First-principles data

SiH2I2 adsorbed on Ru(0001), with a quarter layer of O in hcp hollows (2×2), coverage 0.99 per nm², intact
functional: r2SCAN+rVV10
remark: at best metastable, as a reacted form is lower in r2SCAN+rVV10
net QTAIM charge of the adsorbate: 0.41 e
Φ(with adsorbate) − Φ(without adsorbate): 0.56 eV

SiH2(NEt2)2 adsorbed on Si(100)-(2×1), with one OH and one H on each dimer, and every OH on the same side of the row, coverage 0.42 × 10¹⁴ cm⁻², molecular state
functional: r2SCAN+rVV10
net QTAIM charge of the adsorbate: 0.05 e
vacuum level shift ΔE_vac due to adsorption: -0.09 eV

CF₃ adsorbed on Rh(111) already carrying 6.0 O adatoms per square nanometre, simulation cell of 1.01 nm² in the surface plane
functional: rev-vdW-DF2
net atoms-in-molecules (AIM) charge of the adsorbate: -0.23 e
change in surface work function after adsorption: 0.30 eV
wavenumber of the stiffest harmonic adsorbate mode: 1006 1/cm

HexSH adsorbed on TiN(111), with a full layer of NH in the places of the next N, coverage 0.68 × 10¹⁴ cm⁻², molecular state
functional: r2SCAN+rVV10
remark: an idealized termination
net QTAIM charge of the adsorbate: -0.01 e
Φ(with adsorbate) − Φ(without adsorbate): 0.08 eV

Al(CH3)3 adsorbed on Al/Ni-terminated NiAl(110) precovered with 0.6 iPr-amd per nm², 1.64 nm² cell, iPr-amd: N,N'-diisopropylacetamidinate
functional: rev-vdW-DF2
net atoms-in-molecules (AIM) charge of the adsorbate: -0.22 e
change in surface work function after adsorption: 0.08 eV
wavenumber of the stiffest harmonic adsorbate mode: 3003 1/cm

B(OiPr)3 adsorbed on α-cristobalite SiO2(101) with 4.9 single silanols per nm², coverage 0.61 × 10¹⁴ cm⁻², molecular state
functional: r2SCAN+rVV10
net QTAIM charge of the adsorbate: 0.06 e
vacuum level shift ΔE_vac due to adsorption: -0.61 eV

atomic F adsorbed on fluorinated wurtzite ZnO(10-10), with 11.9 F per nm², coverage 0.75 per nm²
functional: r2SCAN+rVV10
remark: the gap nearly closes, so it's sensitive to the cell and method; the surface is metastable, as it has a lower form; a bond of the surface opens
net QTAIM charge of the adsorbate: -0.81 e
vacuum level shift ΔE_vac due to adsorption: -0.14 eV
absolute Hirshfeld spin moment of the adsorbate: 0.00 μB

iPr-amd adsorbed on Co/Si-terminated CoSi2(110), iPr-amd: N,N'-diisopropylacetamidinate
functional: rev-vdW-DF2
net atoms-in-molecules (AIM) charge of the adsorbate: -0.66 e
work-function difference between the surface with and without the adsorbate, one adsorbate per 1.62 nm²: -0.94 eV
wavenumber of the stiffest harmonic adsorbate mode: 3123 1/cm

acetone adsorbed on Ir(111), with a quarter layer of O in fcc hollows (2×2), coverage 0.98 × 10¹⁴ cm⁻², molecular state
functional: r2SCAN+rVV10
net QTAIM charge of the adsorbate: 0.10 e
Φ(with adsorbate) − Φ(without adsorbate): -1.55 eV

PF adsorbed on Mo(110)
functional: rev-vdW-DF2
remark: some starts fell apart, so it may be short-lived
net atoms-in-molecules (AIM) charge of the adsorbate: -0.72 e
work-function difference between the surface with and without the adsorbate, one adsorbate per 1.12 nm²: 0.27 eV
wavenumber of the stiffest harmonic adsorbate mode: 760 1/cm

CoCp2 adsorbed on bare AlN(10-10), coverage 1.08 per nm², intact
functional: r2SCAN+rVV10
remark: partly dissociated, with a bond stretched by over 18%; a dense layer's value rather than a lone molecule's; at best metastable, as a reacted form is lower in r2SCAN+rVV10
net QTAIM charge of the adsorbate: -0.55 e
vacuum level shift ΔE_vac due to adsorption: -0.81 eV
absolute Hirshfeld spin moment of the adsorbate: 1.06 μB

NH adsorbed on Si/Ti-terminated C54-TiSi2(131) (axes a < b < c)
functional: rev-vdW-DF2
net atoms-in-molecules (AIM) charge of the adsorbate: -1.34 e
work-function difference between the surface with and without the adsorbate, one adsorbate per 1.11 nm²: -0.25 eV
wavenumber of the stiffest harmonic adsorbate mode: 3396 1/cm

acetylacetone (enol) adsorbed on amorphous HfO2 with 6.7 OH per nm², coverage 0.84 per nm², intact
functional: r2SCAN+rVV10
remark: one small patch, and a learned potential made the glass
net QTAIM charge of the adsorbate: 0.01 e
vacuum level shift ΔE_vac due to adsorption: -0.46 eV